{"compound": "C12H11N3O7", "space_group": "No. 2", "method": "r²SCAN+rVV10", "hole effective mass at 4° from the normal to the ac plane [m0]": 8.7, "hole effective mass at 2 degrees from the crystallographic a direction [m0]": 15}
{"compound": "Rb2SeS2", "space_group": "No. 36", "method": "r²SCAN+rVV10", "m*h,∥c [m0]": 2.4, "b-axis hole effective mass [m0]": 3.9, "m*h,a [m0]": 5.0}
{"compound": "Na2GeSiS4", "space_group": "No. 31", "method": "r²SCAN", "electron band mass [m0]": 0.59}
{"compound": "Ti2Zn2Al7", "space_group": "No. 12", "method": "r²SCAN", "mean imaginary part of the interband dielectric function from 800 to 2500 nm": 39}
{"compound": "FeC4PH12Br4", "space_group": "No. 216", "method": "r²SCAN+rVV10", "Br 4p electron count per atom (filled states)": 5.5, "VBM-referenced center of mass of the occupied Br 4p partial DOS [eV]": -1.29}
{"compound": "Na3Tl3PuI8", "space_group": "No. 166", "method": "r²SCAN+U", "sodium electric field gradient (Vzz) [×10²¹ V/m²]": 0.055, "asymmetry parameter of the electric field gradient at Na": 0.77, "absolute value of the nuclear quadrupole coupling constant of sodium [MHz]": 0.140, "highest NQR transition frequency for Na [MHz]": 0.076, "thallium electric field gradient (Vzz) [×10²¹ V/m²]": -2.95, "asymmetry parameter of the electric field gradient at Tl": 0.02}
{"compound": "SrCaCd2F8", "space_group": "No. 119", "method": "r²SCAN", "mh* (ab plane) [m0]": 3.3, "m*h,∥c [m0]": 6.8}
{"compound": "rock-salt InAs", "space_group": "No. 225", "method": "r²SCAN", "free-carrier plasma energy without interband screening [eV]": 6.75, "lowest plasmon frequency [eV]": 1.43, "width Δ(ħω) of the transparency band above the plasmon [eV]": 0.00, "αs (opaque sample) [%]": 38, "T_lum (film thickness 10 nm) [%]": 12, "mean imaginary part of the interband dielectric function from 800 to 2500 nm": 2.9}
{"compound": "ZnNiSnF6", "space_group": "No. 149", "method": "r²SCAN+U", "in-plane (ab) electron effective mass [m0]": 6.1, "electron effective mass me* along the c direction [m0]": 3.8}
{"compound": "C14H10", "space_group": "No. 4", "method": "r²SCAN+rVV10", "K/G": 2.76, "longitudinal elastic wave velocity (vl) [km s⁻¹]": 3.49, "transverse elastic wave velocity vt [km s⁻¹]": 1.73, "average elastic wave velocity vm [km s⁻¹]": 1.94, "θD [K]": 274, "minimum lattice thermal conductivity κ_min [W/(m K)]": 0.87}
{"compound": "Mg3Pd12Cu", "space_group": "No. 123", "method": "r²SCAN", "V/N [Å3/atom]": 14.9}
{"compound": "CdInPS", "space_group": "No. 160", "method": "r²SCAN+rVV10", "elastic constant C11 [GPa]": 107, "elastic constant C12 [GPa]": 48.8, "elastic constant C13 [GPa]": 43.0, "elastic constant C33 [GPa]": 114, "elastic constant C44 [GPa]": 21.1, "elastic constant C14 [GPa]": -9.5}
{"compound": "TlMnCrI6", "space_group": "No. 149", "method": "r²SCAN+U+rVV10", "ΔHf [eV per atom]": -0.64}
{"compound": "MgNiCm2O6", "space_group": "No. 148", "method": "r²SCAN+U", "VB1–VB2 splitting in the spin channel of the VBM [eV]": 0.02}
{"compound": "CuHfZrS4", "space_group": "No. 74", "method": "r²SCAN", "ΔHf [eV per atom]": -1.53}
{"compound": "AgBi(CO3)2", "space_group": "No. 15", "method": "r²SCAN", "me* at 9° from the (100) plane normal [m0]": 0.59, "effective electron mass at 9° to the c direction [m0]": 1.1, "b-axis electron effective mass [m0]": 13}